First-principles data

P-site Ge in zinc-blende GaP in F-43m (charge 0, spin 1/2, about C1 symmetry, nucleus: P with 4 Ga at 2.36 to 2.38 Å, 3.89 Å from the atom with the most spin) was studied in r²SCAN on HSE06 geometries (remark: sensitive to the k-mesh; the isotropic part lacks core polarization), where its isotropic ³¹P hyperfine coupling a equals 37.3 MHz and its axial ³¹P hyperfine coupling b (A∥ = a + 2b) equals 20.6 MHz.
Within DD-PBE0 on HSE06 geometries, Ge on P's site in zinc-blende InP in F-43m (charge 0, spin 1/2, about C1 symmetry, nucleus: P with 4 In at 2.55 to 2.57 Å, 4.25 Å from the atom with the most spin) (remark: sensitive to the k-mesh; the isotropic part lacks core polarization) is found to have an isotropic ³¹P hyperfine coupling a of 12.1 MHz and an axial ³¹P hyperfine coupling b (A∥ = a + 2b) of 17.0 MHz.
Within PBEsol on HSE06 geometries, Al on Ge's site next to P on Ge's site in α-quartz GeO2 in P3121 (charge +1, spin 1/2, about C1 symmetry, nucleus: P with 4 O at 1.52 to 1.55 Å, part of the defect, 4.12 Å from the atom with the most spin) (remark: HSE06, which gave the structure, may spread the hole too far; the isotropic part lacks core polarization; in a test radical the isotropic part was over 25% off the all-electron value) is found to have an isotropic ³¹P hyperfine coupling a of -0.87 MHz and an axial ³¹P hyperfine coupling b (A∥ = a + 2b) of 0.32 MHz.
C-site Cl next to Si-site P in 4H-CSi in P63mc (4H polytype, charge -1, spin 1/2, on the hexagonal site of C and the quasi-cubic site of Si, about C1 symmetry, nucleus: P with 3 C at 1.80 to 1.81 Å and 3 Si at 2.47 to 2.48 Å, part of the defect, 4.19 Å from the atom with the most spin) was studied in r²SCAN on HSE06 geometries (remark: rough, as it's sensitive to the k-mesh; the isotropic part lacks core polarization), where its isotropic ³¹P hyperfine coupling a equals 1.81 MHz and its axial ³¹P hyperfine coupling b (A∥ = a + 2b) equals 1.84 MHz.